Calculated properties

Compound	Symmetry	Functional	Remark	net magnetic moment μ [μB/atom]
Pb1 Se3 Tl4	I4/mcm	r2SCAN+rVV10	-	0.00
In4Te3S2	C2/m	r2SCAN+rVV10	-	0.00
Se3 Sr1 Zr1	Pnma	HSE06+D3	-	0.00
Ge2 Te3	P-31m	vdW-DF-cx	-	0.00
N1 Sc2 Zn1	P6<sub>3</sub>/mmc	r2SCAN	-	0.00
Zn4TeSe3	I-42m	r2SCAN	-	0.00
S3 Se3 Zr2	Pm	rev-vdW-DF2	-	0.00
CaNiSn	P21/c	r2SCAN	-	0.00
Bi3 S2 Te2	C2/m	r2SCAN+rVV10	-	0.00
Co1 F7 Li4	F-43m	r2SCAN+U	-	0.00
Bi1 Ni2 Y5	I4/mcm	r2SCAN	-	0.00
C2 Te1 Tm2	C2/c	r2SCAN+rVV10	4f moments left out	0.00
Be1 Se2 Zn1	I-42d	HSEsol	-	0.00
scheelite-type BaMoO<sub>4</sub>	-	HSE06	-	0.00
Mg4 P3 Rb1	P4/mmm	r2SCAN+rVV10	-	0.00
MnCo5Ga2	I4/mmm	r2SCAN	the magnetic order is undecided	1.31
Be3 Se4 Zn1	I-42m	r2SCAN	-	0.00
Ge1 Sb4 Se7	P-3m1	HSE06+D3	-	0.00
Ge5 Te6	R-3m	vdW-DF-cx	-	0.00
Ga1 Nb1 Ni2	P6<sub>3</sub>/mmc	r2SCAN	the magnetic order is undecided	0.05
Ba2CaOsO6	Fm-3m	r2SCAN	-	0.20
Cs1 Sn6 Te8	C2/m	r2SCAN+rVV10	-	0.00
B2 Cu5 O10 Sn1	P2<sub>1</sub>/c	r2SCAN+U	the magnetic order is undecided	0.06
Bi3 In3 Se8	R-3m	r2SCAN+rVV10	-	0.00